First-principles data

compound, space group, case, theory, remark, surface energy per unit area [J m⁻²]
tetragonal TaNi7P2 (tantalum nickel phosphide), "I4/mmm, #139", "(116)-oriented surface, spin-paired calculation", r²SCAN, -, 1.6
tetragonal CsTaSb2 (cesium tantalum antimonide), "I-42d, #122", (111)-oriented surface, r²SCAN+rVV10, may be polar, 0.5
monoclinic SnHgAg2SeS3(110) surface, "Cm, #8", -, r²SCAN+rVV10, -, 0.4
triclinic Na3LaO6(11-1) surface, "P1, #1", -, r²SCAN, perhaps lowered by a distortion, 0.7
orthorhombic Sr3Sc2N4 (strontium scandium nitride), "Pnna, #52", (111)-oriented surface, r²SCAN, -, 1.0
BaV2WO6, Amm2, (211) surface, r²SCAN, may be polar, 1.4
tetragonal ScNi4Ge2 (scandium nickel germanide), "P42/mnm, #136", "(111)-oriented surface, spin-paired calculation", r²SCAN, -, 1.8
Li2Rh2ZnAl2Si, P-4m2, (001) surface, r²SCAN, -, 1.2
trigonal GeSi3O(01-11) surface, "P3, #143", -, r²SCAN, -, 1.3
monoclinic hafnium(IV) nitride(010) surface, "P2/c, #13", -, r²SCAN, -, 1.5
tetragonal La2RuPdGe2 (lanthanum ruthenium palladium germanide), "P-4m2, #115", (001)-oriented surface, r²SCAN, -, 0.5
In14Ge6SeS28, P-1, (1-11) surface, r²SCAN, -, 0.2
rhombohedral Ba3InB3O9(11-20) surface, "R-3, #148", -, r²SCAN, -, 0.8
Sc3Ti2B4N3, P63mc, (10-10) surface, r²SCAN, -, 2.9
monoclinic Rb2VSe3 (rubidium vanadium selenide), "C2/m, #12", (010)-oriented surface, r²SCAN+rVV10, -, 0.3
trigonal Al4Si13C15PN3(11-20) surface, "P3, #143", -, r²SCAN, may be polar, 3.5